DFT results

Calculations on TaTiCo6 in I4mm, No. 107 with GAM (remark: doubtful) yield an atomic volume of 12 Å^3/atom.

With HSE06+D3, we obtain for tetragonal CHN in I4mm (remark: doubtful: two programs disagree under rVV10) an atomic volume of 14 Å^3/atom.

With DFT-r2SCAN, we obtain for Ba3As2Bi in P-62m, No. 189 an atomic volume of 40 Å^3/atom.

Calculations on Sc2CI2 in P-3m1, No. 164 with r2SCAN+D3(BJ) yield an atomic volume of 23 Å^3/atom.